Calculated properties

## CoMoPoO6 (space group P2_12_12, no. 18)
r²SCAN+U+rVV10 results
per-atom electron population of the occupied O(2p) states: 4.9
O 2p-band center vs. VBM (occupied states): -3.32 eV

## CsSb(AsO4)2 (space group P-3, no. 147)
r2SCAN results
per-atom electron population of the occupied As(4s) states: 0.5
As 4s-band center vs. VBM (occupied states): -8.45 eV
per-atom electron population of the occupied As(4p) states: 1.2
As 4p-band center vs. VBM (occupied states): -4.53 eV
per-atom electron population of the occupied O(2p) states: 5.0
O 2p-band center vs. VBM (occupied states): -2.26 eV

## FeGa2SeS3 (space group P1)
r2SCAN results
per-atom electron population of the occupied Fe(3d) states: 6.4
Fe 3d-band center vs. VBM (occupied states): -3.14 eV
per-atom electron population of the occupied Ga(4s) states: 1.0
Ga 4s-band center vs. VBM (occupied states): -8.38 eV
per-atom electron population of the occupied Ga(4p) states: 1.7
per-atom electron population of the occupied Se(4p) states: 4.6

## MgAgAl4 (space group C2/m, no. 12)
r2SCAN results
per-atom electron population of the occupied Ag(4d) states: 9.7
Ag 4d-band center vs. EF (occupied states): -5.88 eV
per-atom electron population of the occupied Al(3p) states: 2.4
Al 3p-band center vs. EF (occupied states): -4.03 eV

## NiAu7Zn4 (space group P-1, no. 2)
r2SCAN results
per-atom electron population of the occupied Ni(3d) states: 9.0
Ni 3d-band center vs. EF (occupied states): -1.14 eV
per-atom electron population of the occupied Au(5d) states: 9.8
Au 5d-band center vs. EF (occupied states): -4.80 eV
per-atom electron population of the occupied Zn(3d) states: 10
Zn 3d-band center vs. EF (occupied states): -7.65 eV

## Mg3NiGa3Ge2 (space group P-62m)
r2SCAN results
per-atom electron population of the occupied Ni(3d) states: 8.9
Ni 3d-band center vs. EF (occupied states): -2.20 eV
per-atom electron population of the occupied Ga(4s) states: 1.2
Ga 4s-band center vs. EF (occupied states): -6.72 eV
per-atom electron population of the occupied Ga(4p) states: 2.5
Ga 4p-band center vs. EF (occupied states): -4.05 eV

## ThSiH (space group Cmcm, no. 63)
r2SCAN results
per-atom electron population of the occupied H(1s) states: 1.0
H 1s-band center vs. EF (occupied states): -5.38 eV

## C11H18EuI2N4O3 (space group P-1, no. 2)
r²SCAN+rVV10 results
per-atom electron population of the occupied I(5p) states: 5.6
I 5p-band center vs. VBM (occupied states): -2.39 eV

## ordered ZnIn0.5Ga0.5 (space group Cmcm, no. 63)
r2SCAN results
per-atom electron population of the occupied Ga(4s) states: 1.5
Ga 4s-band center vs. EF (occupied states): -6.20 eV
per-atom electron population of the occupied Ga(4p) states: 2.8
Ga 4p-band center vs. EF (occupied states): -3.47 eV

## TaVGeC (space group P-6m2)
r2SCAN results
per-atom electron population of the occupied Ta(5d) states: 4.0
Ta 5d-band center vs. EF (occupied states): -3.91 eV
per-atom electron population of the occupied V(3d) states: 3.9
V 3d-band center vs. EF (occupied states): -2.69 eV
per-atom electron population of the occupied Ge(4s) states: 1.4
Ge 4s-band center vs. EF (occupied states): -9.21 eV

## Nb8Mo (space group I4/mmm)
r2SCAN results
per-atom electron population of the occupied Nb(4d) states: 4.2
Nb 4d-band center vs. EF (occupied states): -1.70 eV
per-atom electron population of the occupied Mo(4d) states: 5.3
Mo 4d-band center vs. EF (occupied states): -1.91 eV

## NbTeO5 (space group P1, no. 1)
r2SCAN results
per-atom electron population of the occupied Nb(4d) states: 2.5
Nb 4d-band center vs. VBM (occupied states): -4.07 eV
per-atom electron population of the occupied Te(5s) states: 1.0
Te 5s-band center vs. VBM (occupied states): -8.66 eV
per-atom electron population of the occupied Te(5p) states: 1.5
Te 5p-band center vs. VBM (occupied states): -5.44 eV

## Sc2PdCuIn4 (space group Amm2, no. 38)
r2SCAN results
per-atom electron population of the occupied In(5s) states: 1.1
In 5s-band center vs. EF (occupied states): -6.29 eV
per-atom electron population of the occupied In(5p) states: 2.4
In 5p-band center vs. EF (occupied states): -3.18 eV

## ScPdIn5 (space group P4/mmm, no. 123)
r2SCAN results
per-atom electron population of the occupied Sc(3d) states: 2.0
Sc 3d-band center vs. EF (occupied states): -1.94 eV
per-atom electron population of the occupied Pd(4d) states: 9.3
Pd 4d-band center vs. EF (occupied states): -3.84 eV
per-atom electron population of the occupied In(5s) states: 1.1
In 5s-band center vs. EF (occupied states): -6.00 eV

## Y3Ni6Ga2 (space group Im-3m, no. 229)
r2SCAN results
per-atom electron population of the occupied Ga(4p) states: 2.5
Ga 4p-band center vs. EF (occupied states): -3.25 eV

## RbTlWBr6 (space group P-31c, no. 163)
r²SCAN+U+rVV10 results
per-atom electron population of the occupied Br(4p) states: 5.4
Br 4p-band center vs. VBM (occupied states): -2.24 eV

## CoRh3Pt12 (space group P4/mmm, no. 123)
r2SCAN results
per-atom electron population of the occupied Co(3d) states: 7.5
Co 3d-band center vs. EF (occupied states): -2.77 eV
per-atom electron population of the occupied Rh(4d) states: 8.2
Rh 4d-band center vs. EF (occupied states): -2.61 eV
per-atom electron population of the occupied Pt(5d) states: 8.9
Pt 5d-band center vs. EF (occupied states): -3.63 eV

## La2PtIn (space group Cmcm, no. 63)
r2SCAN results
per-atom electron population of the occupied La(5d) states: 2.1
La 5d-band center vs. EF (occupied states): -2.20 eV
per-atom electron population of the occupied La(4f) states: 0.2
La 4f-band center vs. EF (occupied states): -2.09 eV
per-atom electron population of the occupied Pt(5d) states: 8.9
Pt 5d-band center vs. EF (occupied states): -3.65 eV

## Bi2SbS4Br (space group C2/m, no. 12)
r²SCAN+rVV10 results
per-atom electron population of the occupied Bi(6s) states: 2.0
Bi 6s-band center vs. VBM (occupied states): -10.71 eV
per-atom electron population of the occupied Bi(6p) states: 2.2
per-atom electron population of the occupied Sb(5s) states: 1.9
Sb 5s-band center vs. VBM (occupied states): -8.26 eV
per-atom electron population of the occupied Sb(5p) states: 2.3

## AgAuZn5 (space group Imma)
r2SCAN results
per-atom electron population of the occupied Ag(4d) states: 9.9
Ag 4d-band center vs. EF (occupied states): -5.19 eV
per-atom electron population of the occupied Au(5d) states: 9.8
Au 5d-band center vs. EF (occupied states): -5.50 eV
per-atom electron population of the occupied Zn(3d) states: 10
Zn 3d-band center vs. EF (occupied states): -7.80 eV

## Ag2ZnSnCl6 (space group R3, no. 146)
r2SCAN results
per-atom electron population of the occupied Ag(4d) states: 9.9
Ag 4d-band center vs. VBM (occupied states): -1.84 eV
per-atom electron population of the occupied Zn(3d) states: 10
Zn 3d-band center vs. VBM (occupied states): -6.20 eV
per-atom electron population of the occupied Sn(5s) states: 2.0
Sn 5s-band center vs. VBM (occupied states): -4.71 eV

## CaAlSn (space group P6_3/mmc, no. 194)
r2SCAN results
per-atom electron population of the occupied Al(3p) states: 2.4
Al 3p-band center vs. EF (occupied states): -3.57 eV
per-atom electron population of the occupied Sn(5s) states: 1.4
Sn 5s-band center vs. EF (occupied states): -8.08 eV
per-atom electron population of the occupied Sn(5p) states: 3.5
Sn 5p-band center vs. EF (occupied states): -2.80 eV

## PtCuZnAl (space group F-43m, no. 216)
r2SCAN results
per-atom electron population of the occupied Al(3p) states: 2.8
Al 3p-band center vs. EF (occupied states): -4.40 eV

## Fr2IF (space group P4/nmm, no. 129)
r²SCAN+rVV10 results
per-atom electron population of the occupied I(5p) states: 5.7
I 5p-band center vs. VBM (occupied states): -0.21 eV
per-atom electron population of the occupied F(2p) states: 5.8
F 2p-band center vs. VBM (occupied states): -1.13 eV